DFT results

Formula, Space group, System, Theory, Remark, Result
Au, -, "film with its surfaces parallel to the (311) planes, around 12 angstroms thick, outermost gold swapped out for cobalt", PBE, -, average DOS within approximately ±0.2 eV of the Fermi level 0.902 states/eV per atom; spin polarisation of the electronic states near the Fermi level -64.74 %; highest spin moment of any atom 2.006 μB
CuO, P42/mmc, "(101) surface, 12.8 Å film", r2SCAN, -, average DOS within approximately ±0.2 eV of the Fermi level 0.577 states/eV per atom
Sr2Ag2AsPb, P-6m2, -, PBE+D3(BJ), -, average DOS within approximately ±0.2 eV of the Fermi level 0.452 states/eV per atom
monoclinic ordered W₀.₅Mo₀.₅Si₂(100) surface, "C2/m, no. 12", t_film = 15.6 Å, PBEsol, -, average DOS within approximately ±0.2 eV of the Fermi level 0.305 states/eV per atom
tetragonal Ti₂SnN₃Br(110) surface, "P4/mmm, no. 123", t_film = 8.6 Å, PBEsol, -, average DOS within approximately ±0.2 eV of the Fermi level 0.285 states/eV per atom
ordered PtGe₀.₅Si₀.₅, -, "film with its surfaces parallel to the (100) planes, ca. 7 Å thick, in the ordered crystal's own setting, outermost Ge sites occupied by Ta", RPBE, -, average DOS within approximately ±0.2 eV of the Fermi level 0.419 states/eV per atom
NbWS4, Cm, "sheet, 1 layer", LDA, -, average DOS within approximately ±0.2 eV of the Fermi level 0.470 states/eV per atom
rutile WO2, P42/mnm, "(100) surface, 7.5 Å film", r2SCAN, -, average DOS within approximately ±0.2 eV of the Fermi level 0.382 states/eV per atom
NaCl-type ScS(110) surface, -, t_film = 5.5 Å, LDA, -, average DOS within approximately ±0.2 eV of the Fermi level 0.713 states/eV per atom
monoclinic HfSnSe₂Te₂, "Pm, no. 6", -, r²SCAN+D3(BJ), -, average DOS within approximately ±0.2 eV of the Fermi level 0.182 states/eV per atom
tetragonal GaBi(001) surface, "P4/nmm, no. 129", t_film = 18.8 Å, LDA, doubtful, average DOS within approximately ±0.2 eV of the Fermi level 0.308 states/eV per atom
tetragonal CoNiCu(100) surface, "I4mm, no. 107", t_film = 6.2 Å, PBEsol, -, average DOS within approximately ±0.2 eV of the Fermi level 1.115 states/eV per atom; spin polarisation of the electronic states near the Fermi level -67.66 %; highest spin moment of any atom 1.852 μB
rhombohedral Ni₃Cu₃Al₂(112̄0) surface, "R3̄m, no. 166", t_film = 6.1 Å, PBE, -, average DOS within approximately ±0.2 eV of the Fermi level 0.596 states/eV per atom
HfGa2-type TiAl₂(001) surface, -, t_film = 18.2 Å, vdW-DF-cx, -, average DOS within approximately ±0.2 eV of the Fermi level 0.457 states/eV per atom
6R-CaSi₂(112̄0) surface, "R3̄m, no. 166", t_film = 5.8 Å, PBE+D3, -, average DOS within approximately ±0.2 eV of the Fermi level 0.435 states/eV per atom
CV₂, -, "film with its surfaces parallel to the (101̄0) planes, film thickness ~10 Å", PBEsol, -, average DOS within approximately ±0.2 eV of the Fermi level 0.868 states/eV per atom
tetragonal CaPd₂As₂(100) surface, "I4/mmm, no. 139", t_film = 8.6 Å, WC, doubtful, average DOS within approximately ±0.2 eV of the Fermi level 0.456 states/eV per atom
trigonal ordered W₀.₅Mo₀.₅N(112̄0) surface, "P3m1, no. 156", t_film = 4.4 Å, PBEsol, -, average DOS within approximately ±0.2 eV of the Fermi level 0.478 states/eV per atom
orthorhombic ordered NiGe₀.₅Si₀.₅, "Pmc2₁, no. 26", -, r2SCAN, -, average DOS within approximately ±0.2 eV of the Fermi level 0.266 states/eV per atom
hexagonal LaPtIn(101̄0) surface, "P6̄2m, no. 189", t_film = 13.4 Å, r²SCAN+SOC, -, average DOS within approximately ±0.2 eV of the Fermi level 0.726 states/eV per atom
LuAl3, P63/mmc, "(0001) surface, 9.2 Å film", LDA (VWN), -, average DOS within approximately ±0.2 eV of the Fermi level 0.685 states/eV per atom
AuCu3-type PrPt₃, -, -, WC, -, average DOS within approximately ±0.2 eV of the Fermi level 2.011 states/eV per atom; Fermi-surface average of v_F 1.148 10⁵ m/s; spin polarisation of the electronic states near the Fermi level 84.76 %; highest spin moment of any atom 1.592 μB
Zr3TiN2, Amm2, -, PBE, -, average DOS within approximately ±0.2 eV of the Fermi level 0.522 states/eV per atom
orthorhombic MnFe₂Ni(110) surface, "Pmmm, no. 47", t_film = 4.1 Å, PBE, -, average DOS within approximately ±0.2 eV of the Fermi level 1.128 states/eV per atom; spin polarisation of the electronic states near the Fermi level -68.44 %; highest spin moment of any atom 3.615 μB
trigonal TiWN(112̄0) surface, "P3m1, no. 156", t_film = 6.0 Å, PBE, -, average DOS within approximately ±0.2 eV of the Fermi level 0.682 states/eV per atom
CoNi2Si6, P-3m1, "(10-10) surface, 13.0 Å film", LDA, -, average DOS within approximately ±0.2 eV of the Fermi level 0.307 states/eV per atom
hexagonal CoFe(112̄0) surface, "P6̄m2, no. 187", t_film = 4.8 Å, PBE, -, average DOS within approximately ±0.2 eV of the Fermi level 1.109 states/eV per atom; spin polarisation of the electronic states near the Fermi level -66.25 %
Heusler LiPd₂Ge, "Fm3̄m, no. 225", -, r2SCAN, -, average DOS within approximately ±0.2 eV of the Fermi level 0.422 states/eV per atom; Fermi-surface average of v_F 7.630 10⁵ m/s
CsCl-type PdAl, -, -, RPBE, -, average DOS within approximately ±0.2 eV of the Fermi level 0.325 states/eV per atom; Fermi-surface average of v_F 10.39 10⁵ m/s
HfZr2N3, I4/mmm, -, LDA, -, average DOS within approximately ±0.2 eV of the Fermi level 0.310 states/eV per atom
tetragonal ZrNi₄As₂(001) surface, "P4₂/mnm, no. 136", t_film = 9.3 Å, r2SCAN, -, average DOS within approximately ±0.2 eV of the Fermi level 0.771 states/eV per atom
B2 ZrOs(110) surface, -, t_film = 13.9 Å, r2SCAN, -, average DOS within approximately ±0.2 eV of the Fermi level 0.539 states/eV per atom